{"formula": "monoclinic ZrSnS2Se2", "sg": "No. 6", "xc": "PBE+D3(BJ)", "lowest optical phonon at the zone centre (negative if imaginary) [cm⁻¹]": 38.12}
{"formula": "tetragonal YSc2InN4", "sg": "No. 119", "case": "neutral N self-interstitial (N_{i}), 32-atom cell", "xc": "DFT-PBE", "net spin moment of the cell [μB]": 1, "largest spin moment on one atom [μB]": 0.229}
{"formula": "orthorhombic IrCoNiSi6 (1 0 0)", "sg": "No. 44", "case": "7.6 Å film", "xc": "DFT-PBEsol", "mean distance to the nearest neighbour [Å]": 2.316, "distance between the film's outermost nuclei [Å]": 5.818, "shortest distance between two atoms [Å]": 2.280}
{"formula": "trigonal In3NPAs", "sg": "No. 156", "case": "neutral antisite As on the P sublattice (As_{P}) (site 1 of 2), 36-atom cell", "xc": "DFT-PBE", "calculated gap between filled and empty levels [eV]": 0.000}
{"formula": "Zn3Tl3Al2GaO12", "sg": "Cm", "xc": "MACE-MPA-0+D3(BJ) (machine-learned potential)", "formation energy [eV per atom]": -1.76}
{"formula": "In4Ga3AlN8", "sg": "Cm", "case": "neutral In vacancy (site 1 of 4), 32-atom cell, from the pure elements", "xc": "DFT (LDA)", "remark": "doubtful: it includes the strain energy of another functional's geometry", "formation energy [eV]": 6.64}
{"formula": "tetragonal Si3Sn", "sg": "No. 115", "case": "neutral vacancy on the Sn sublattice (V_{Sn}), under +1.6% of biaxial strain in the (001) plane, 32-atom cell, Si-rich", "xc": "MACE-MPA-0 (machine-learned potential)", "formation energy [eV]": 2.81}
{"formula": "Ga2TeSe", "case": "2D sheet", "xc": "HSE06@PBE", "remark": "doubtful", "ionization potential [eV]": 5.40}
{"formula": "hcp zinc", "case": "neutral Zn self-interstitial (Zn_{i}), 36-atom cell", "xc": "DFT-PBE", "largest shift of a host atom [Å]": 0.586}
{"formula": "B2 CaCd", "sg": "Pm-3m", "xc": "revPBE", "density of states within about 0.4 eV of the Fermi level [states/eV per atom]": 0.704}
{"formula": "hcp Pd", "sg": "P63/mmc", "case": "(10-10) surface, 9.4 Å film", "xc": "MEAM (force field)", "surface energy [J/m²]": 1.40, "experimental value": "Pd (fcc, Fm-3m): mean surface energy 2.1 J/m²"}
{"formula": "WGeSi", "sg": "Cmcm", "xc": "DFT-PBEsol", "volume [Å³ per atom]": 14.2}
{"formula": "trigonal TiCrSe2 (11-20)", "sg": "No. 164", "case": "7.1 Å film", "xc": "DFT (LDA)", "net magnetic moment [μB per atom]": 0.98}
{"formula": "hexagonal MoAl5 (10-10)", "sg": "No. 182", "case": "12.8 Å film", "xc": "DFT-PBE", "surface energy [J/m²]": 1.90}
{"formula": "Al4N3P", "sg": "Pm", "case": "neutral Al vacancy (site 4 of 4), under +1.5% of biaxial strain in the (001) plane (on the ordered crystal's own axes), 32-atom cell, from the pure elements", "xc": "DFT (LDA)", "remark": "doubtful: it includes the strain energy of another functional's geometry", "formation energy [eV]": 6.46}
{"formula": "orthorhombic Ge5Si (1 0 0)", "sg": "No. 44", "case": "4.0 Å film, hydrogen-capped", "xc": "DFT-PBE", "ionization potential [eV]": 4.91}